When a surface O atom (bonded to 3 La, and to C of the adsorbate; 0.3 Å below the adsorbate-free surface's top heavy atom) beside intact adsorbed acetylacetone (enol) on (0001) face of hexagonal-phase La2O3 after hydroxylation, with OH at an areal density of 10.0 nm⁻² (coverage = 0.83/nm2) is calculated with PBEsol ΔSCF on r2SCAN+rVV10 geometries (remark: its lab check passed, but had no case like this; one of several forms of this termination; the surface is metastable, as it has a lower form; at best metastable, as a reacted form is lower; a bond of the surface opens; a little less sure, as it converged slowly), the O 1s binding energy (referenced to the vacuum level of the adsorbate-free surface, calibrated to one measured line) is 534.08 eV.
When a surface O atom (bonded to 3 Ti; 0.2 Å below the adsorbate-free surface's top heavy atom) beside the adsorbed product of the step O-H* + AlMe3 → O-AlMe2* + CH4 on TiN(111), with a full layer of O in the places of the next N, and H on one O in three (coverage 1.08 per nm²) is calculated with RPBE ΔSCF on r2SCAN+rVV10 geometries (remark: its lab check passed, but had no case like this; an idealized termination; the product may have lower forms), the E_B(O 1s) (E_F = 0, calibrated to one experimental line) is 529.99 eV.
We ran HSE06 ΔSCF on r2SCAN+rVV10 geometries on a surface O atom (bonded to H and Hf, and to Hf of the adsorbate; accepting an H bond from O, donating an H bond to O; 2.3 Å below the adsorbate-free surface's top heavy atom) beside the adsorbed product of the step O-H* + O-Hf(C5H5)(NMe2)2* → (O)2Hf(C5H5)(NMe2)* + HNMe2 (earlier: HfCp(NMe2)3 binds at O-H and loses NMe2 as HNMe2) on a-HfO2 with OH coverage of 6.7 nm⁻² (coverage = 0.84/nm2) (remark: its lab check passed, but had no case like this; one small patch, and a learned potential made the glass; the product may have lower forms) and found that its O 1s binding energy (referenced to the vacuum level of the adsorbate-free surface, calibrated to one measured line) is 535.99 eV and its ΔE_B(O 1s) relative to the substrate line is 1.64 eV.
When a surface O atom (bonded to H and Zn, and to Ga of the adsorbate; 0.6 Å above the adsorbate-free surface's top heavy atom) beside the adsorbed product of the step O-Ga(NMe2)2* + H2O → O-Ga(NMe2)(OH)* + HNMe2 (earlier: Ga(NMe2)3 monomer binds at O-H and loses NMe2 as HNMe2) on hydroxylated wurtzite ZnO(0001) surface with 5.6 OH per nm² in bridge sites (coverage = 0.92/nm2) is calculated with r2SCAN ΔSCF on r2SCAN+rVV10 geometries (remark: its lab check passed, but had no case like this; the slab has an unscreened polarization field; the slab's own field lowers the top's lines by roughly 0.2 eV against the substrate's; the product may have lower forms), the O 1s binding energy (referenced to the vacuum level of the adsorbate-free surface, calibrated to one measured line) is 535.15 eV, the ΔE_B(O 1s) relative to the substrate line is 1.88 eV and the initial-state contribution to the substrate-referenced oxygen 1s binding-energy shift is 0.51 eV.
We ran PBEsol ΔSCF on r2SCAN+rVV10 geometries on a surface O atom (bonded to 3 W, and to Hf of the adsorbate; 0.1 Å above the adsorbate-free surface's top heavy atom; one of 2 alike) beside the adsorbed product of the step Hf(NMe2)4 → Hf(NMe2)3* + NMe2* on (110) surface of tungsten with a 2×1 superstructure of oxygen in threefold hollows at half-monolayer coverage (coverage = 0.88/nm2) (remark: its lab check passed, but had no case like this; the product may have lower forms) and found that its E_B(O 1s) (E_F = 0, calibrated to one experimental line) is 531.35 eV.
When a surface O atom (bonded to Si, and to Al of the adsorbate; 1.5 Å below the adsorbate-free surface's top heavy atom) beside reacted AlCl3 (split into AlCl2 (on O) and CH3Cl (with CH3 from the slab, with no bond to the surface)) on OCH3-terminated α-cristobalite SiO2(101) (4.9 OCH3/nm²) (coverage = 0.61/nm2) is calculated with r2SCAN ΔSCF on r2SCAN+rVV10 geometries (remark: its lab check passed, but had no case like this; other products may be lower), the O 1s binding energy (referenced to the vacuum level of the adsorbate-free surface, calibrated to one measured line) is 536.01 eV, the ΔE_B(O 1s) relative to the substrate line is -0.84 eV, the initial-state contribution to the substrate-referenced oxygen 1s binding-energy shift is -0.74 eV and the final-state contribution to the O 1s core-level shift relative to the substrate peak is -0.10 eV.
We ran PBEsol ΔSCF on r2SCAN+rVV10 geometries on a surface O atom (bonded to H and 2 Al, and to In of the adsorbate; 0.1 Å above the adsorbate-free surface's top heavy atom) beside the adsorbed product of the step O-H* + O-InMe2* → (O)2InMe* + CH4 (earlier: InMe3 binds at O-H and loses Me as CH4) on hydroxylated (0001) surface of α-Al2O3 with a bridging OH density of 15.3 nm⁻² (coverage = 0.73/nm2) (remark: its lab check passed, but had no case like this; the product may have lower forms) and found that its O 1s binding energy (referenced to the vacuum level of the adsorbate-free surface, calibrated to one measured line) is 536.42 eV and its ΔE_B(O 1s) relative to the substrate line is 2.08 eV.
When a surface O atom (bonded to Si, and to Hf of the adsorbate; 0.2 Å above the adsorbate-free surface's top heavy atom) beside reacted HfCp(NMe2)3 (turned into C11H24HfN3 (with H from the slab, on O)) on β-Si3N4 (0001) with surface densities of 6.0 nm⁻² for OH and 6.0 nm⁻² for NH (coverage = 0.67/nm2) is calculated with r2SCAN ΔSCF on r2SCAN+rVV10 geometries (remark: its lab check passed, but had no case like this; the surface is metastable, as it has a lower form; other products may be lower), the O 1s binding energy (referenced to the vacuum level of the adsorbate-free surface, calibrated to one measured line) is 535.51 eV.
We ran r2SCAN ΔSCF on r2SCAN+rVV10 geometries on an O atom (bonded to C and Si, and to Zr of the surface; one of 3 alike) of intact adsorbed Si(OEt)4 on monoclinic ZrO2(-111) hydroxylated to 4.5 bridged OH groups/nm² (coverage = 0.75/nm2) (remark: its lab check passed, but had no case like this; a bond of the surface opens) and found that its O 1s binding energy (referenced to the vacuum level of the adsorbate-free surface, calibrated to one measured line) is 537.14 eV, its ΔE_B(O 1s) relative to the substrate line is 2.48 eV, its initial-state contribution to the substrate-referenced oxygen 1s binding-energy shift is 1.46 eV and its final-state contribution to the O 1s core-level shift relative to the substrate peak is 1.02 eV.
When an O atom (in C13H17HfO; bonded to C and Hf) of reacted Hf(MeCp)2Me(OMe) (split into C13H17HfO (on O) and CH3 (on Ru)) on 0.25 ML O(hcp)/Ru(0001)-(2×2) (coverage = 0.57/nm2) is calculated with r2SCAN ΔSCF on r2SCAN+rVV10 geometries (remark: its lab check passed, but had no case like this; other products may be lower), the E_B(O 1s) (E_F = 0, calibrated to one experimental line) is 530.95 eV.
When a surface O atom (bonded to 2 Ti, and to Ti of the adsorbate; 1.1 Å below the adsorbate-free surface's top heavy atom) beside the adsorbed product of the step O-H* + Ti(OMe)4 → O-Ti(OMe)3* + MeOH on hydroxylated anatase TiO2(001) at a terminal OH coverage of 4.7 nm⁻² (coverage = 0.78/nm2) is calculated with HSE06 ΔSCF on r2SCAN+rVV10 geometries (remark: its lab check passed, but had no case like this; the real surface's full reconstruction is left out; the product may have lower forms), the O 1s binding energy (referenced to the vacuum level of the adsorbate-free surface, calibrated to one measured line) is 535.35 eV and the ΔE_B(O 1s) relative to the substrate line is -0.41 eV.
When an O atom (in C11H10Co2O5; bonded to C, and to 3 Mo of the surface) of the adsorbed product of the step CCTBA → CO* + C11H10Co2O5* (CCTBA dissociates at its Co-C bond) on clean Mo(110) (coverage = 0.89/nm2) is calculated with r2SCAN ΔSCF on r2SCAN+rVV10 geometries (remark: its lab check passed, but had no case like this; the product may have lower forms), the E_B(O 1s) (E_F = 0, calibrated to one experimental line) is 531.90 eV.
When an O atom (bonded to C and Sn) of intact adsorbed Sn(OMe)4 on clean Cu(111) (coverage = 1.14/nm2) is calculated with r2SCAN ΔSCF on r2SCAN+rVV10 geometries (remark: its lab check passed, but had no case like this; partly dissociated, with a bond stretched by over 18%; a charge-transfer final state, so the main line may lie higher), the E_B(O 1s) (E_F = 0, calibrated to one experimental line) is 530.77 eV.
When a surface O atom (bonded to Ir, and to Ti of the adsorbate; 0.8 Å above the adsorbate-free surface's top heavy atom) beside reacted TiI4 (split into I3Ti (on Ir and O) and I (on Ir)) on Ir(111)-(2×2) with 0.25 ML of O in fcc sites (coverage = 0.98/nm2) is calculated with r2SCAN ΔSCF on r2SCAN+rVV10 geometries (remark: its lab check passed, but had no case like this; other products may be lower), the E_B(O 1s) (E_F = 0, calibrated to one experimental line) is 529.54 eV.
We ran HSE06 ΔSCF on r2SCAN+rVV10 geometries on an O atom (bonded to C, and to In of the surface; accepting an H bond from O) of intact adsorbed acetylacetone (enol) on In2O3(111) (bixbyite, clean surface) (coverage = 0.56/nm2) (remark: at best metastable, as a reacted form is lower) and found that its O 1s binding energy (referenced to the vacuum level of the adsorbate-free surface, calibrated to one measured line) is 536.15 eV and its ΔE_B(O 1s) relative to the substrate line is 1.24 eV.